single H substituting for one O in amorphous Ga–Zn oxide of composition Ga:Zn = 1:5, local coordination 4 Zn, mean of 5 sites
functional: HSE
remark: a learned potential made the glass; not checked against measurements; leaves out levels buried in the valence band; some of its traps are shallow in r2SCAN, and may ionise in a larger cell
occupied defect-state KS energy minus CBM energy, charge -1: -0.77 eV

oxygen vacancy in amorphous InGaZnO4, average of 3 sites, O surrounded by 2 In + 1 Ga
functional: HSE
remark: a learned potential made the glass; probably too shallow; leaves out levels buried in the valence band; some of its traps are shallow in r2SCAN, and may ionise in a larger cell
occupied defect-state KS energy minus CBM energy, charge 0: -1.48 eV

interstitial H in amorphous In-Ga-Zn-O with an In:Ga:Zn atomic ratio of 2:1:3, site mean
functional: HSE06 (relaxed in HSE06)
remark: a learned potential made the glass; not checked against measurements; leaves out levels buried in the valence band, so may be too shallow; some of its traps are shallow in r2SCAN, and may ionise in a larger cell
filled Kohn-Sham defect level relative to the conduction band minimum (charge -1, as a hydroxyl beside two trapped electrons): -0.84 eV

single H substituting for one O in amorphous In–Ga oxide of composition In:Ga = 3:1, site mean
functional: HISS
remark: a learned potential made the glass; not checked against measurements; leaves out levels buried in the valence band, so may be too shallow; some of its traps are shallow in r2SCAN, and may ionise in a larger cell
occupied defect-state KS energy minus CBM energy, charge -1: -1.01 eV

interstitial H in amorphous In-Ga-Zn-O with an In:Ga:Zn atomic ratio of 2:2:1, site mean
functional: HSE06 (relaxed in HSE06)
remark: a learned potential made the glass; not checked against measurements; leaves out levels buried in the valence band, so may be too shallow; some of its traps are shallow in r2SCAN, and may ionise in a larger cell
filled Kohn-Sham defect level relative to the conduction band minimum (charge -1, as a hydroxyl beside two trapped electrons): -1.09 eV

interstitial H in amorphous In-Ga-Zn-O with an In:Ga:Zn atomic ratio of 2:1:1, site mean
functional: DD-PBE0
remark: a learned potential made the glass; not checked against measurements; leaves out levels buried in the valence band, so may be too shallow; some of its traps are shallow in r2SCAN, and may ionise in a larger cell
filled Kohn-Sham defect level relative to the conduction band minimum (charge -1, as a hydroxyl beside two trapped electrons): -1.54 eV

V_O defect in amorphous In-Ga-Zn oxide, In/Ga/Zn = 4/1/1, average of 3 sites, O surrounded by 2 In + 1 Ga
functional: HSE
remark: a learned potential made the glass; probably too shallow; leaves out levels buried in the valence band; some of its traps are shallow in r2SCAN, and may ionise in a larger cell
occupied defect-state KS energy minus CBM energy, charge 0: -1.13 eV

interstitial H in amorphous In-Ga-Zn-O with an In:Ga:Zn atomic ratio of 1:4:1, site mean
functional: DD-PBE0
remark: a learned potential made the glass; not checked against measurements; leaves out levels buried in the valence band, so may be too shallow; some of its traps are shallow in r2SCAN, and may ionise in a larger cell
filled Kohn-Sham defect level relative to the conduction band minimum (charge -1, as a hydroxyl beside two trapped electrons): -2.33 eV

V_O defect in amorphous In-Ga-Zn oxide, In/Ga/Zn = 1/2/1, site mean
functional: HSE06 (relaxed in HSE06)
remark: a learned potential made the glass; probably too shallow; leaves out levels buried in the valence band, so may be too shallow
occupied defect-state KS energy minus CBM energy, charge 0: -1.80 eV

H_O (one H on an O site) in amorphous In-Ga-Zn oxide with In:Ga:Zn = 5:1:6, site mean
functional: HSE06 (relaxed in HSE06)
remark: a learned potential made the glass; not checked against measurements; leaves out levels buried in the valence band, so may be too shallow; some of its traps are shallow in r2SCAN, and may ionise in a larger cell
occupied defect-state KS energy minus CBM energy, charge -1: -0.67 eV

an O vacancy holding one H in amorphous In-Ga-Zn oxide (In:Ga:Zn = 3:1:1), mean over sites
functional: r²SCAN
remark: a learned potential made the glass; not checked against measurements; leaves out levels buried in the valence band, so may be too shallow; some of its traps are shallow in r2SCAN, and may ionise in a larger cell
occupied defect-state KS energy minus CBM energy, charge -1: -0.11 eV

H_O (one H on an O site) in amorphous In-Ga-Zn oxide with In:Ga:Zn = 4:2:3, mean over 3 sites with 1 In + 1 Ga + 2 Zn around the site
functional: HSE
remark: a learned potential made the glass; not checked against measurements; leaves out levels buried in the valence band; some of its traps are shallow in r2SCAN, and may ionise in a larger cell
occupied defect-state KS energy minus CBM energy, charge -1: -0.71 eV